## low-density a-InGaZnO₄ (ρ = 4.75 g/cm³), Ga atom (neighbours O at 1.85, 1.86, 1.86 and 1.88 Å; nearest metal Zn at 2.82 Å; 1.75 Å from the defect) at an O vacancy with one H 3.6 Å away (charge 0; as H on metal; the missing O was bonded to 1 In, 2 Ga and 1 Zn; the metals nearest to the vacant site are Ga at 1.8 Å, Zn at 2.7 Å, Ga at 3.0 Å, Ga at 3.4 Å and Ga at 3.7 Å)
LAK on r2SCAN geometries results
remark: a learned potential made the glass; this form is never the stable one in HSE06
integrated s spin density within the atom's PAW sphere: 0.002 electrons
l = 1 projected spin population in the atom's PAW augmentation sphere: 0.001 electrons
d component of the site-projected spin magnetisation (PAW sphere): 0.001 electrons

## Ga₂O₃ (amorphous), Ga atom (neighbours O at 1.88, 1.95 and 1.98 Å; nearest metal Ga at 3.16 Å; 1.7 Å from the defect) with the most spin in its sphere at an O vacancy holding one H (charge 0; as H on metal; the missing O was bonded to 3 Ga; nearest metals Ga at 1.7 Å, Ga at 2.5 Å, Ga at 2.7 Å, Ga at 3.2 Å and Ga at 3.7 Å)
r²SCAN results
remark: a learned potential made the glass; this form is never the stable one in HSE06
integrated s spin density within the atom's PAW sphere: 0.244 electrons
l = 1 projected spin population in the atom's PAW augmentation sphere: 0.126 electrons
d component of the site-projected spin magnetisation (PAW sphere): 0.000 electrons